Simulation summary

Calculations on the O atom (of those within 4 Å) whose 1s level changes most at interstitial H (charge -1) in amorphous multicomponent oxide with In, Ga and Zn cations in a mole ratio of 3:1:2 with HSE06 ΔSCF on r2SCAN geometries (remark: not checked against measurements; a learned potential made the glass; without the cell's charged background, about 0.2 eV higher per unit of positive charge; some sites aren't minima in HSE06; some sites include a lasting rearrangement of the glass; most sites probably have a lower form) yield an avg. ΔBE(O 1s) (22 sites, vs. mean O BE of the defect-free film) of -0.28 eV, a ΔBE(O 1s) relative to the O mean in the defect-free film (min of 22 sites) of -0.86 eV, an O 1s BE shift vs. the defect-free film's O mean (highest of 22 sites) of 0.19 eV, an average O 1s binding energy of the 7 sites bonded to 2 In and 1 Ga minus the average for O in the defect-free film of -0.16 eV and an average O 1s binding energy of the 4 sites bonded to 2 In and 1 Zn minus the average for O in the defect-free film of -0.55 eV.

With r²SCAN, we obtain for Zr replacing Ti at the I_2 fault, (0001) plane, in hexagonal Ti (space group P63/mmc, #194) a d_min(Zr–X) at the site nearest the fault plane, X = any neighboring atom of 2.94 Å, a d_NN(Zr) far from the fault of 2.938 Å and a relaxation volume Ω_rel in the bulk-like region distant from the fault of 6.1 Å3.

Calculations on C on a lattice site neighboring Sn on a lattice site in c-Si (charge 0, atom: Si with 1 C at 1.98 Å and 3 Si at 2.38 to 2.41 Å, 2.0 Å from the defect) with r2SCAN ΔSCF (remark: such values missed their lab check; one k-point can split like atoms by about 0.3 eV; the frozen core may make Si's shifts 10 to 20% too large) yield a ΔBE(Si 2p) vs. defect-free bulk of 0.61 eV, an initial-state component of the silicon 2p XPS chemical shift, referenced to the defect-free host of 0.58 eV and a final-state contribution to the Si 2p core-level shift relative to the perfect crystal of 0.03 eV.

With ωB97M-V//ωB97X-D3(BJ), we obtain for the gas-phase dissociation TiF4(thf)⁺ (in loosely held pieces) → TiF4 + THF⁺ (thf: tetrahydrofuran) (remark: not checked against measurements) a reaction energy for dissociation at 0 K of 0.21 eV.

Calculations on the reaction Si-Si + HF → Si-F + H-Si of one molecule with one Si-Si bond in hydrogenated amorphous silicon carbide (SiC:H) with 42% H (modelled as Si40C44H60) (at one 2.4 Å bond picked as typical, with the attacked Si bonded to 1 H, 1 C and 2 Si, and the leaving Si to 3 C and 1 Si at angles of 89°, 111° and 119° to the bond) with r2SCAN on r2SCAN+rVV10 geometries (remark: the same calculation in r2SCAN+rVV10 missed its lab check on reaction energies; the glass is a bond-switching model) yield a net reaction energy E_rxn (reference: molecule in vacuum and empty glass matrix, negative values favorable) of -0.25 eV.

With r²SCAN, we obtain for an Al-for-Li substitution in rhombohedral LiNbO3 (space group R3c, #161) a number of unpaired electrons (q = +2) of 0.0 and a number of unpaired electrons (q = +1) of 1.

With RPBE//rev-vdW-DF2, we obtain for O-precovered Rh(211) (16.9 O per nm²) with adsorbed CH (1.07 nm² of surface per periodic cell) (remark: the same calculation in rev-vdW-DF2 missed its lab check on clean surfaces; the surface itself rearranges; an adsorbed state may be short-lived; the layer has a lower arrangement that the search missed; may include a further rebuilding of the surface; the layer is metastable) a formation energy with CH4(g) and H2(g) as reference states of 2.47 eV and a weakening of adsorption relative to the clean surface (positive if weaker) of 1.45 eV.

Calculations on gaseous LuH2 (name: lutetium dihydride) with ωB97M-V without VV10//ωB97X-D3(BJ) (remark: not checked against measurements) yield an α_iso (static, electronic) of 12.6 Å3.

Calculations on a Si atom (in Cl2HSi; bonded to H and 2 Cl, and to Ge of the surface) of reacted SiHCl3 (split into Cl2HSi (on Ge) and Cl (on Ge)) on bare Ge(100) in the p(2×2) buckled-dimer reconstruction (surface coverage 0.78 nm⁻²) with PBEsol ΔSCF on r2SCAN+rVV10 geometries (remark: not checked against measurements; other products may be lower) yield a Si 2p3/2 core-level shift relative to Si bonded to H and 3 Cl in gas-phase SiHCl3 of -3.04 eV.

With r2SCAN+rVV10, we obtain for a single Mo adatom on Ir(111) covered by one pseudomorphic Rh layer (remark: the program warned about an electronic state; the added element's arrangement is assumed) a shortest distance to an Rh atom at the most stable adsorption site of 2.29 Å, an adatom height at the lowest-energy site, relative to the outermost atom of the clean surface of 1.63 Å, a net Bader charge at the lowest-energy adsorption site of 0.74 e and an adatom spin moment magnitude (Hirshfeld) at the preferred adsorption site of 0.00 μ_B.

Calculations on one NH3 molecule in phosphosilicate glass (P/Si molar ratio 0.125, simulated as Si32P4O74) (most favorable site in one cell, center to nearest glass atom 2.22 Å before insertion, shortest contact after insertion 1.91 Å for H–O) with r2SCAN on r2SCAN+rVV10 geometries (remark: not checked against measurements; the glass is a bond-switching model) yield a ΔE_sol (free gas → dissolved state, negative if exothermic) of -0.51 eV.

With transition-state theory on rev-vdW-DF2//r2SCAN+rVV10, we obtain for methoxo(methyl)bis(methylcyclopentadienyl)hafnium adsorbed on a full inhibitor layer of ethanol (bound by EtOH → C2H5O* + ½ H2; 4.7 per nm²), less one molecule per cell, on bare (111) face of copper (cell footprint 1.48 nm²) (remark: not checked against measurements; the inhibitors move aside, over an unknown barrier; with estimated vibrations) a k_B T² d ln k_des/dT for molecular desorption at 250 °C of 0.67 eV, a log10 of the rate constant for non-dissociative desorption in s⁻¹ at 150 °C of 10.8 and a log10 of the rate constant for non-dissociative desorption in s⁻¹ at 250 °C of 12.3.

Calculations on the surface reaction Ir(CH3C(CH2)CH3)F5(ads) → IrF5(ads) + CH3C(CH2)CH3(ads) on IrAl(110) with mixed Al/Ir termination with optB88-vdW//rev-vdW-DF2 (remark: the same calculation in rev-vdW-DF2 missed its lab check; the path may rise further; only an estimate, as no saddle converged) yield an activation barrier relative to the adsorbed reactant of 0.25 eV.

Calculations on the surface reaction AlH(CH3CH(CH3)O)(ads) → AlH(ads) + CH3CH(CH3)O(ads) on Al3Ti(110) with Al termination with r2SCAN+rVV10//rev-vdW-DF2 (remark: the same calculation in rev-vdW-DF2 missed its lab check; the saddle has no imaginary mode on a rigid slab) yield an activation barrier relative to the adsorbed reactant of 0.59 eV.

Calculations on the reaction Si-Si + H2O → Si-OH + H-Si of one molecule with one Si-Si bond in a-SiO_x with x = 1.75 (simulation cell: Si40O70) (at one 2.29 Å bond picked for a low transition state and as typical, with the attacked Si bonded to 3 O and 1 Si, and the leaving Si to 3 O and 1 Si at angles of 100°, 109° and 120° to the bond) with r2SCAN on r2SCAN+rVV10 geometries (remark: barely checked against measurements; the glass is a bond-switching model; other bonds change too; probably about 0.2 eV too low, to judge by coupled cluster on molecules) yield an E_TS (vs. free gas + empty glass) of 1.87 eV and an energy barrier relative to the most stable pre-reaction complex at the bond of 1.46 eV.

With ωB97M-V//ωB97X-D3(BJ), we obtain for the gas-phase dissociative ionization e⁻ + Ir(C5Me5)(CO)2 → Ir(C5Me5)(CO) + CO⁺ + 2 e⁻ (remark: not checked against measurements; a ground state's spin is unsure) a 0 K thermochemical threshold energy of 16.98 eV.